DFT results

1. Cu₂Fe₅Pd (space group Imm2, no. 44): r²SCAN net magnetization 1.79 μB per atom
2. AgFeClBr3 (space group P1): PBEsol net magnetization 0.00 μB per atom